Computed values

Task: estimate the r2SCAN + T-matrix and Boltzmann transport result for the In vacancy in rhombohedral ZnInGaO4 (indium gallium zinc oxide) in R3m (ordered structure, -3 charge state, defect concentration 1×10²⁰ cm⁻³, 300 K, RTA, electron-phonon scattering neglected) (remark: this method missed its lab check on dopants that give free carriers; the defect's scattering is probably a little low; the real, disordered material conducts heat much less well; a lower structure may have been missed; this charge state may not be the stable one).
Answer: phonon frequency (below which 50% of the heat is carried) 1.3 THz and phonon mean free path (below which 50% of the heat is carried) 200 nm

Task: estimate the PBEsol (partly with r2SCAN force constants) + T-matrix and Boltzmann transport result for substitutional sodium on the gallium site (Na_{Ga}) in GaN (gallium nitride) (defects of charge -2 at 1×10²⁰ cm⁻³, 300 K, single-mode relaxation time approximation, no scattering by free electrons or holes) (remark: the same calculation in r2SCAN missed its lab check on dopants that give free carriers; the defect's scattering is probably a little low).
Answer: phonon frequency (below which 50% of the heat is carried) 2.3 THz and phonon mean free path (below which 50% of the heat is carried) 510 nm

Task: estimate the PBEsol (partly with r2SCAN force constants) + T-matrix and Boltzmann transport result for Ti on C's site in 3C-SiC in F-43m (charge +2, Ti relaxed off the site, like an interstitial beside a vacancy, no free-carrier scattering, 1e20 defects/cm³, 300 K, relaxation-time approximation) (remark: the same calculation in r2SCAN missed its lab check on dopants that give free carriers; the defect's scattering is probably a little low; may not be converged in the phonon mesh; from a small supercell, whose images affect the defect strongly).
Answer: phonon frequency (below which 50% of the heat is carried) 1.8 THz and phonon mean free path (below which 50% of the heat is carried) 2700 nm

Q: What does r2SCAN + T-matrix and Boltzmann transport give for interstitial B in wurtzite AlN in P63mc (charge +1, no free-carrier scattering, 1e20 defects/cm³, 300 K, relaxation-time approximation) (remark: this method missed its lab check on dopants that give free carriers; the defect's scattering is probably a little low)?
A: The phonon frequency (below which 50% of the heat is carried) is 3.1 THz and the phonon mean free path (below which 50% of the heat is carried) is 650 nm.

Q: What does PBEsol (partly with r2SCAN force constants) + T-matrix and Boltzmann transport give for a substitutional beryllium atom (Be_{C}) in cubic C (carbon) in Fd-3m (defects of charge -2 at 1×10²⁰ cm⁻³, 300 K, single-mode relaxation time approximation, no scattering by free electrons or holes) (remark: the same calculation in r2SCAN missed its lab check on dopants that give free carriers; from a small supercell, whose images affect the defect strongly)?
A: The phonon frequency (below which 50% of the heat is carried) is 9.0 THz and the phonon mean free path (below which 50% of the heat is carried) is 810 nm.

Task: estimate the HSE06 (partly with r2SCAN force constants) + T-matrix and Boltzmann transport result for substitutional molybdenum on the hafnium site (Mo_{Hf}) in monoclinic hafnium oxide (defects of charge +2 at 1×10²⁰ cm⁻³, 300 K, single-mode relaxation time approximation, no scattering by free electrons or holes) (remark: the same calculation in r2SCAN missed its lab check on dopants that give free carriers; the defect's scattering is probably a little low; the host's anharmonic force constants fit less well than usual).
Answer: phonon frequency (below which 50% of the heat is carried) 2.2 THz and phonon mean free path (below which 50% of the heat is carried) 42 nm

Q: What does HSE06 (partly with r2SCAN force constants) + T-matrix and Boltzmann transport give for a sodium interstitial defect (Na_{i}) in cubic boron arsenide in F-43m (defects of charge +1 at 1×10²⁰ cm⁻³, 300 K, single-mode relaxation time approximation, no scattering by free electrons or holes) (remark: the same calculation in r2SCAN missed its lab check on dopants that give free carriers)?
A: The phonon frequency (below which 50% of the heat is carried) is 3.1 THz and the phonon mean free path (below which 50% of the heat is carried) is 550 nm.

Q: What does HSE06 (partly with r2SCAN force constants) + T-matrix and Boltzmann transport give for substitutional molybdenum on the aluminum site (Mo_{Al}) in B3 aluminum phosphide (charge state +1, 2 unpaired electrons, free-carrier scattering neglected, defect concentration 1 × 10²⁰ cm⁻³, T = 300 K, RTA) (remark: the same calculation in r2SCAN missed its lab check on dopants that give free carriers; the defect's scattering is probably a little low; leaves out scattering by the defect's spin or reorientation)?
A: The phonon frequency (below which 50% of the heat is carried) is 3.0 THz and the phonon mean free path (below which 50% of the heat is carried) is 92 nm.

Task: estimate the PBEsol (partly with r2SCAN force constants) + T-matrix and Boltzmann transport result for substitutional copper on the aluminum site (Cu_{Al}) in AlSb (aluminum antimonide) (defects of charge -2 at 1×10²⁰ cm⁻³, 300 K, single-mode relaxation time approximation, no scattering by free electrons or holes) (remark: the same calculation in r2SCAN missed its lab check on dopants that give free carriers; the defect's scattering is probably a little low).
Answer: phonon frequency (below which 50% of the heat is carried) 1.1 THz and phonon mean free path (below which 50% of the heat is carried) 540 nm

Q: What does HSE06 (partly with r2SCAN force constants) + T-matrix and Boltzmann transport give for substitutional calcium on the indium site (Ca_{In}) in bixbyite indium oxide in Ia-3 (C2 site of the In sublattice, net charge -1, 1x10^20 defects per cm^3, RTA solution at 300 K, ignoring scattering by free electrons and holes) (remark: the same calculation in r2SCAN missed its lab check on dopants that give free carriers; the defect's scattering is probably a little low)?
A: The phonon frequency (below which 50% of the heat is carried) is 1.5 THz and the phonon mean free path (below which 50% of the heat is carried) is 120 nm.

Task: estimate the HSE06 (partly with r2SCAN force constants) + T-matrix and Boltzmann transport result for the Ge vacancy in zinc blende Ge0.5Si0.5 (ordered structure, +2 charge state, defect concentration 1×10²⁰ cm⁻³, 300 K, RTA, electron-phonon scattering neglected) (remark: the same calculation in r2SCAN missed its lab check on dopants that give free carriers; from a small supercell, whose images affect the defect strongly; the real, disordered material conducts heat much less well; a lower structure may have been missed; this charge state may not be the stable one; rough, as an atom is too loosely held to be harmonic).
Answer: phonon frequency (below which 50% of the heat is carried) 2.0 THz and phonon mean free path (below which 50% of the heat is carried) 36 nm

Task: estimate the r2SCAN + T-matrix and Boltzmann transport result for an iron interstitial defect (Fe_{i}) in sapphire (alumina) (defects of charge +2 at 1×10²⁰ cm⁻³, 300 K, single-mode relaxation time approximation, no scattering by free electrons or holes) (remark: this method missed its lab check on dopants that give free carriers; the defect's scattering is probably a little low).
Answer: phonon frequency (below which 50% of the heat is carried) 4.0 THz and phonon mean free path (below which 50% of the heat is carried) 65 nm

Q: What does PBEsol (partly with r2SCAN force constants) + T-matrix and Boltzmann transport give for substitutional yttrium on the zinc site (Y_{Zn}) in ZnO (zinc oxide) (defects of charge +1 at 1×10²⁰ cm⁻³, 300 K, single-mode relaxation time approximation, no scattering by free electrons or holes) (remark: the same calculation in r2SCAN missed its lab check on dopants that give free carriers; the defect's scattering is probably a little low)?
A: The phonon frequency (below which 50% of the heat is carried) is 2.3 THz and the phonon mean free path (below which 50% of the heat is carried) is 60 nm.

Q: What does PBEsol (partly with r2SCAN force constants) + T-matrix and Boltzmann transport give for substitutional antimony on the arsenic site (Sb_{As}) in GaAs (gallium arsenide) (1e20 neutral defects per cm³ at 300 K, in the relaxation time approximation) (remark: the same calculation in r2SCAN missed its lab check)?
A: The phonon frequency (below which 50% of the heat is carried) is 1.4 THz and the phonon mean free path (below which 50% of the heat is carried) is 210 nm.

Task: estimate the r2SCAN + T-matrix and Boltzmann transport result for a substitutional selenium atom (Se_{Si}) in Si (silicon) (defects of charge +2 at 1×10²⁰ cm⁻³, 300 K, single-mode relaxation time approximation, no scattering by free electrons or holes) (remark: this method missed its lab check on dopants that give free carriers).
Answer: phonon frequency (below which 50% of the heat is carried) 1.6 THz and phonon mean free path (below which 50% of the heat is carried) 1500 nm

Task: estimate the HSE06 (partly with r2SCAN force constants) + T-matrix and Boltzmann transport result for substitutional carbon on the oxygen site (C_{O}) in MgO (magnesium oxide) (RTA at 300 K, 1×10²⁰ cm⁻³ defects in the +4 charge state, C displaced on relaxation into an interstitial–vacancy-like pair, without phonon–carrier scattering) (remark: the same calculation in r2SCAN missed its lab check on dopants that give free carriers; the defect's scattering is probably a little low).
Answer: phonon frequency (below which 50% of the heat is carried) 4.9 THz and phonon mean free path (below which 50% of the heat is carried) 29 nm

Q: What does PBEsol (partly with r2SCAN force constants) + T-matrix and Boltzmann transport give for Mg on Zr's site in monoclinic ZrO2 in P21/c (charge -2, no free-carrier scattering, 1e20 defects/cm³, 300 K, relaxation-time approximation) (remark: the same calculation in r2SCAN missed its lab check on dopants that give free carriers; the defect's scattering is probably a little low; the host's anharmonic force constants fit less well than usual)?
A: The phonon frequency (below which 50% of the heat is carried) is 2.7 THz and the phonon mean free path (below which 50% of the heat is carried) is 22 nm.

Q: What does r2SCAN + T-matrix and Boltzmann transport give for an arsenic interstitial defect (As_{i}) in zinc blende boron phosphide (defects of charge -1 at 1×10²⁰ cm⁻³, 300 K, single-mode relaxation time approximation, no scattering by free electrons or holes) (remark: this method missed its lab check on dopants that give free carriers)?
A: The phonon frequency (below which 50% of the heat is carried) is 2.7 THz and the phonon mean free path (below which 50% of the heat is carried) is 540 nm.

Q: What does HSE06 (partly with r2SCAN force constants) + T-matrix and Boltzmann transport give for substitutional niobium on the tin site (Nb_{Sn}) in rutile tin dioxide in P4_2/mnm (defects of charge +1 at 1×10²⁰ cm⁻³, 300 K, single-mode relaxation time approximation, no scattering by free electrons or holes) (remark: the same calculation in r2SCAN missed its lab check on dopants that give free carriers; the defect's scattering is probably a little low; the change in the bonds probably reaches beyond the atoms calculated)?
A: The phonon frequency (below which 50% of the heat is carried) is 2.9 THz and the phonon mean free path (below which 50% of the heat is carried) is 83 nm.

Task: estimate the PBEsol (partly with r2SCAN force constants) + T-matrix and Boltzmann transport result for substitutional carbon on the arsenic site (C_{As}) in InAs (indium arsenide) (defects of charge -1 at 1×10²⁰ cm⁻³, 300 K, single-mode relaxation time approximation, no scattering by free electrons or holes) (remark: the same calculation in r2SCAN missed its lab check on dopants that give free carriers; the defect's scattering is probably a little low; the host's gap nearly or wholly closes in this functional).
Answer: phonon frequency (below which 50% of the heat is carried) 0.93 THz and phonon mean free path (below which 50% of the heat is carried) 340 nm

Task: estimate the r2SCAN + T-matrix and Boltzmann transport result for Zr on Si's site in β-Si3N4 in P63/m (neutral, 1e20 defects/cm³, 300 K, relaxation-time approximation) (remark: this method missed its lab check; may not be converged in the phonon mesh; this method makes the pure crystal's conductivity far too high).
Answer: phonon frequency (below which 50% of the heat is carried) 2.6 THz and phonon mean free path (below which 50% of the heat is carried) 300 nm

Q: What does HSE06 (partly with r2SCAN force constants) + T-matrix and Boltzmann transport give for C on O's site in β-Ga2O3 in C2/m (threefold (two tetrahedral Ga neighbors) O site, neutral, C relaxed off the site, 1e20 defects/cm³, 300 K, relaxation-time approximation) (remark: the same calculation in r2SCAN missed its lab check)?
A: The phonon frequency (below which 50% of the heat is carried) is 2.1 THz and the phonon mean free path (below which 50% of the heat is carried) is 79 nm.

Q: What does PBEsol (partly with r2SCAN force constants) + T-matrix and Boltzmann transport give for substitutional phosphorus on the aluminum site (P_{Al}) in AlAs (aluminum arsenide) (defects of charge +2 at 1×10²⁰ cm⁻³, 300 K, single-mode relaxation time approximation, no scattering by free electrons or holes) (remark: the same calculation in r2SCAN missed its lab check on dopants that give free carriers; the defect's scattering is probably a little low)?
A: The phonon frequency (below which 50% of the heat is carried) is 1.6 THz and the phonon mean free path (below which 50% of the heat is carried) is 460 nm.